DFT results

| Crystal | Space group | Case | Method | Result |
|---|---|---|---|---|
| Zr2TiSi6 | C222, no. 21 | - | r2SCAN+rVV10 | N(E) within ~0.2 eV of EF 0.405 states/eV per atom |
| ordered Ta0.75Nb0.25 | Cmcm, no. 63 | - | r2SCAN+D3(BJ)-ATM+SOC | N(E) within ~0.2 eV of EF 1.262 states/eV per atom |
| FeGa2Si | P6_3/mmc, no. 194 | in the unit cell of FeAl2Si | WC | N(E) within ~0.2 eV of EF 0.384 states/eV per atom |
| Ta2W3V4 | P-3m1, no. 164 | - | DFT-HSE06 | N(E) within ~0.2 eV of EF 0.885 states/eV per atom |
| NaMnSe2 | I-4m2, no. 119 | - | DFT-PBEsol | N(E) within ~0.2 eV of EF 0.345 states/eV per atom; mean carrier speed at the Fermi energy 3.858 10⁵ m/s; near-EF spin polarization 98.91 %; polycrystalline shear modulus in the Voigt-Reuss-Hill approximation 8.79 GPa; Hill-averaged Young's modulus 24.44 GPa; C11 59.76 GPa |
| RuCu3Al4 | Cmmm, no. 65 | - | LDA (VWN) | N(E) within ~0.2 eV of EF 0.332 states/eV per atom |
| ordered ZrCuGa0.5Al0.5 | P-6m2, no. 187 | - | DFT (LDA) | N(E) within ~0.2 eV of EF 0.818 states/eV per atom |
| NbWIr6 | P-6m2, no. 187 | - | DFT-r2SCAN | N(E) within ~0.2 eV of EF 0.431 states/eV per atom |
| TiMoGeSi3 | C2, no. 5 | - | DFT-r2SCAN | N(E) within ~0.2 eV of EF 0.346 states/eV per atom; free-carrier plasma energy averaged over all directions 3.166 eV; bulk resistivity × MFP, directional mean 22.43 10⁻¹⁶ Ω m² |
| ZrZnCuIn | F-43m, no. 216 | - | rSCAN | N(E) within ~0.2 eV of EF 0.347 states/eV per atom; mean carrier speed at the Fermi energy 5.000 10⁵ m/s |
| RuO2 | P42/mnm | +3.38% shear strain between [100] and [001] | DFT-HSE06 | N(E) within ~0.2 eV of EF 0.193 states/eV per atom |
| CdZn8 | I4/mmm, no. 139 | - | DFT-PBEsol | N(E) within ~0.2 eV of EF 0.324 states/eV per atom |
| ordered AgGe0.5Si0.5Te2 | Fmm2, no. 42 | - | DFT-PBEsol | N(E) within ~0.2 eV of EF 0.058 states/eV per atom; polycrystalline shear modulus in the Voigt-Reuss-Hill approximation 14.20 GPa; Hill-averaged Young's modulus 38.04 GPa; Voigt-Reuss-Hill Poisson ratio ν_VRH 0.339; aggregate compressional wave velocity VP 3.170 km s⁻¹; transverse elastic wave velocity in the polycrystal 1.564 km s⁻¹ |
| ordered Si0.5Ge0.25Sn0.25 | P3m1, no. 156 | - | vdW-DF3-opt1 | N(E) within ~0.2 eV of EF 0.040 states/eV per atom |
| ordered Sb0.5As2.5Ga2 | R3m, no. 160 | - | vdW-DF-cx | N(E) within ~0.2 eV of EF 0.366 states/eV per atom |
| LaAu2Si2 | I4/mmm, no. 139 | - | optPBE-vdW | N(E) within ~0.2 eV of EF 0.300 states/eV per atom |
| InRhTe2 | R-3m, no. 166 | - | DFT-PBEsol | N(E) within ~0.2 eV of EF 0.578 states/eV per atom; mean carrier speed at the Fermi energy 4.641 10⁵ m/s; polycrystalline shear modulus in the Voigt-Reuss-Hill approximation 4.05 GPa; Hill-averaged Young's modulus 11.67 GPa; C11 41.65 GPa; C12 22.87 GPa |
| ordered ZrS0.5SeTe0.5 | Cm, no. 8 | uniaxial strain ε = -1% along [010] | rev-vdW-DF2 | N(E) within ~0.2 eV of EF 0.138 states/eV per atom; strain energy per atom 0.827 meV atom⁻¹; uniaxial stress σ (positive in tension) -0.868 GPa |
| La2PtPb3 | Imm2, no. 44 | - | DFT-PBEsol | N(E) within ~0.2 eV of EF 0.595 states/eV per atom |
| Ti2RuZn | P4/mmm | - | DFT (LDA) | N(E) within ~0.2 eV of EF 0.440 states/eV per atom; mean carrier speed at the Fermi energy 3.160 10⁵ m/s |
| Hf2Nb2Al3 | P6/mmm, no. 191 | - | mBEEF | N(E) within ~0.2 eV of EF 0.753 states/eV per atom |
| HfZnIn | P6_3/mmc, no. 194 | - | r2SCAN-L | N(E) within ~0.2 eV of EF 0.371 states/eV per atom |
| TaO | P4/nmm, no. 129 | uniaxial strain ε = -1.2% along [001] | rSCAN | N(E) within ~0.2 eV of EF 0.614 states/eV per atom; mean carrier speed at the Fermi energy 4.144 10⁵ m/s |
| Ti3Ni2Zn3 | P-62m, no. 189 | - | r2SCAN+rVV10 | N(E) within ~0.2 eV of EF 0.730 states/eV per atom |